Al5CuNi2 (#160), (11-20)-oriented surface, 5.6 Å slab / HSE06 / computed bandgap energy 0.00 eV